According to r²SCAN+D3(BJ), Ruddlesden–Popper Sr<sub>4</sub>Ti<sub>3</sub>O<sub>10</sub> (-0.5% biaxial strain in the (001) plane) has a strain-induced change in total energy of 0.686 meV/atom and a ⟨σ<sub>∥</sub>⟩ (tension positive) of -1.776 GPa.
At the PET-MAD-S 1.6 (machine-learned potential) level, Sc<sub>2</sub>TeS (space group P6<sub>3</sub>/mmc) shows a formation energy per atom of -1.8 eV/atom.